Computed values

According to HSE06 hybrid DFT, TaRuSi (space group Pnma) has a density of states within about 0.4 eV of the Fermi level of 0.456 states/eV per atom.